First-principles data

compound	symmetry	case	theory	remark	result
Sc4SeS3	Pm-3m	-	HSE06	-	density of states N(E) averaged over approximately EF ± 0.4 eV 0.459 states/eV per atom
CaNbSi2O7	C2	neutral F interstitial, 33-atom cell	TASK	-	density of states N(E) averaged over approximately EF ± 0.4 eV 0.400 states/eV per atom
TiRh7	Fm-3m	Zr substituting for Ti, 1 in 4	HSE06	-	density of states N(E) averaged over approximately EF ± 0.4 eV 0.716 states/eV per atom
Al13Cr4Si4	I-4m2	Sn-for-Si substitution (Sn_Si), 1 of 8 replaced	PBEsol	-	density of states N(E) averaged over approximately EF ± 0.4 eV 0.394 states/eV per atom; spin polarization near EF 2.84 %; net μ_spin per cell 2.346 Bohr magnetons; maximum local spin moment 0.275 Bohr magnetons
Fe3C	R-3c	N-for-C substitution (N_C), 1 of 8 replaced	r2SCAN	-	density of states N(E) averaged over approximately EF ± 0.4 eV 0.592 states/eV per atom; spin polarization near EF -55.76 %; net μ_spin per cell 53.61 Bohr magnetons; maximum local spin moment 2.345 Bohr magnetons
InWBa2O6	Fm-3m	-	BEEF-vdW	-	density of states N(E) averaged over approximately EF ± 0.4 eV 0.598 states/eV per atom
ZnCuIrY3Mg3	P3	neutral Mg-on-Y antisite (Mg_Y), 27-site supercell	optB88-vdW	-	density of states N(E) averaged over approximately EF ± 0.4 eV 0.709 states/eV per atom
Hf2Si	I4/mcm	Pd substituting for Si, 1 in 8	LDA	-	density of states N(E) averaged over approximately EF ± 0.4 eV 0.659 states/eV per atom
Sn2Pd3S2	I213	-	BEEF-vdW	-	density of states N(E) averaged over approximately EF ± 0.4 eV 0.356 states/eV per atom
CuSr2	Pnma	-	r²SCAN+SOC	-	density of states N(E) averaged over approximately EF ± 0.4 eV 0.819 states/eV per atom
GaAg2Mg6	P-3m1	neutral Ga-on-Ag antisite (Ga_Ag), 36-site supercell	AM05	-	density of states N(E) averaged over approximately EF ± 0.4 eV 0.317 states/eV per atom
Al3Ti	I4/mmm	Pt-for-Al substitution (Pt_Al) (site 4 of 5), Pt doping level: 8.33%	r²SCAN+rVV10	-	density of states N(E) averaged over approximately EF ± 0.4 eV 0.485 states/eV per atom
NiPtTa4	P4/mcc	-	BEEF-vdW	-	density of states N(E) averaged over approximately EF ± 0.4 eV 0.904 states/eV per atom
PtBaN	P42/mmc	neutral O interstitial (O_i), 24-site supercell	r2SCAN	-	density of states N(E) averaged over approximately EF ± 0.4 eV 0.319 states/eV per atom
Ta2N	P-31m	Se-for-N substitution (Se_N) (site 2 of 2), 1 of 9 replaced	HSE06	-	density of states N(E) averaged over approximately EF ± 0.4 eV 0.322 states/eV per atom
Mg2Ga	P-62m	Ca substituting for Mg (13-fold site), 1 in 18	r2SCAN	doubtful	density of states N(E) averaged over approximately EF ± 0.4 eV 0.297 states/eV per atom
Ag3Pt	Pm-3m	-	optPBE-vdW	-	density of states N(E) averaged over approximately EF ± 0.4 eV 0.333 states/eV per atom
SnZrHfN	P-6m2	-	SG4	-	density of states N(E) averaged over approximately EF ± 0.4 eV 0.443 states/eV per atom
A15 V<sub>3</sub>Al	-	Bi-on-Al substitution, 1 of 8 replaced	PBEsol	-	density of states N(E) averaged over approximately EF ± 0.4 eV 1.423 states/eV per atom; maximum local spin moment 0.000 Bohr magnetons
PbGaZn2Sr	Fmm2	-	PBEsol	-	density of states N(E) averaged over approximately EF ± 0.4 eV 0.272 states/eV per atom
Ga4ZrSc	Imm2	Ta-for-Sc substitution (Ta_Sc), Ta doping level: 25%	r2SCAN	-	density of states N(E) averaged over approximately EF ± 0.4 eV 0.290 states/eV per atom
palladosilicide (Pd2Si)	-	Al-for-Pd substitution (Al_Pd) (11-fold site), Al doping level: 5.56%	PBEsol	-	density of states N(E) averaged over approximately EF ± 0.4 eV 0.191 states/eV per atom
Co2TaB4	Immm	neutral O interstitial (O_i), 35-site supercell	LDA	-	density of states N(E) averaged over approximately EF ± 0.4 eV 0.392 states/eV per atom
ZnSc4N3	P63/mmc	-	optB88-vdW	-	density of states N(E) averaged over approximately EF ± 0.4 eV 0.422 states/eV per atom
SnSc10SiSe8	P4/m	-	OFR2	-	density of states N(E) averaged over approximately EF ± 0.4 eV 0.507 states/eV per atom
Ru3Ta2La	P4/mmm	neutral Ru self-interstitial (Ru_i), 24-site supercell	PBEsol	-	density of states N(E) averaged over approximately EF ± 0.4 eV 0.645 states/eV per atom
Pd12Zr3Mg	P4/mmm	neutral Pd vacancy (V_Pd) (site 2 of 5), 32-site supercell	r²SCAN-L	-	density of states N(E) averaged over approximately EF ± 0.4 eV 0.353 states/eV per atom
Ga3Al3IrCa	P4mm	-	PBEsol	-	density of states N(E) averaged over approximately EF ± 0.4 eV 0.340 states/eV per atom; alloy formation enthalpy from the P4/mmm parent compounds CaIrGa6 and CaIrAl6 -16.97 meV per atom
AuInSb	P3m1	neutral In vacancy, 27-atom cell	LDA	-	density of states N(E) averaged over approximately EF ± 0.4 eV 0.508 states/eV per atom
Zn2Ni2Ca3Sb4	P-3m1	Hg-for-Zn substitution (Hg_Zn), 1 of 6 replaced	PBEsol	-	density of states N(E) averaged over approximately EF ± 0.4 eV 0.537 states/eV per atom
Cu3La4S4O4	Fmm2	neutral O vacancy (V_O) (site 1 of 2), 30-site supercell	r²SCAN+D3(BJ)	-	density of states N(E) averaged over approximately EF ± 0.4 eV 0.007 states/eV per atom
ZrZn3	Pm-3m	neutral Zn-on-Zr antisite, 32-atom cell	PBEsol	-	density of states N(E) averaged over approximately EF ± 0.4 eV 0.614 states/eV per atom